Calculated properties

We ran r2SCAN+rVV10 on Na(H2S)(SeH) (space group C2/m) and found that its mean Bader basin volume (Na) is 10.9 Å³, its mean Bader basin volume (H) is 7.3 Å³, its mean Bader basin volume (Se) is 44.7 Å³ and its mean Bader basin volume (S) is 36.7 Å³. When C16H18N2 (space group P-1) is calculated with r2SCAN+rVV10, the mean Bader basin volume (C) is 9.9 Å³, the mean Bader basin volume (H) is 6.5 Å³ and the mean Bader basin volume (N) is 13.6 Å³. We ran r2SCAN+U on Li2Fe2Mo3O12 (space group Pbcn) and found that its mean Bader basin volume (Li) is 3.3 Å³, its mean Bader basin volume (Fe) is 9.7 Å³, its mean Bader basin volume (Mo) is 11.4 Å³ and its mean Bader basin volume (O) is 18.0 Å³. When Sc4Rh2PtSn (space group R-3m) is calculated with r2SCAN, the mean Bader basin volume (Sc) is 10.7 Å³, the mean Bader basin volume (Rh) is 24.8 Å³, the mean Bader basin volume (Pt) is 27.0 Å³ and the mean Bader basin volume (Sn) is 27.0 Å³. When RbBaPdF6 (space group Imma) is calculated with r2SCAN, the mean Bader basin volume (Rb) is 28.7 Å³, the mean Bader basin volume (Ba) is 24.8 Å³, the mean Bader basin volume (Pd) is 12.4 Å³ and the mean Bader basin volume (F) is 16.6 Å³. When MnRuAs (space group Pnma) is calculated with r2SCAN, the mean Bader basin volume (Mn) is 11.8 Å³, the mean Bader basin volume (Ru) is 16.8 Å³ and the mean Bader basin volume (As) is 16.4 Å³. When KPHSe3 (space group C2/m) is calculated with r2SCAN+rVV10, the mean Bader basin volume (K) is 22.5 Å³, the mean Bader basin volume (P) is 14.9 Å³, the mean Bader basin volume (H) is 5.0 Å³ and the mean Bader basin volume (Se) is 35.7 Å³. When Cs3(HSeO4)(SeO4) (space group P21/m) is calculated with r2SCAN, the mean Bader basin volume (Cs) is 35.3 Å³, the mean Bader basin volume (H) is 1.3 Å³, the mean Bader basin volume (Se) is 8.6 Å³ and the mean Bader basin volume (O) is 18.3 Å³.